Calculated properties

According to HSE03, MnFe2Pt3 (P4/mmm) (remark: not the ground state; doubtful: the result may have an error that comes from the set-up or the analysis) has a frequency of the lowest Γ-point optical mode (negative values denote imaginary frequencies) of -416.1 cm-1.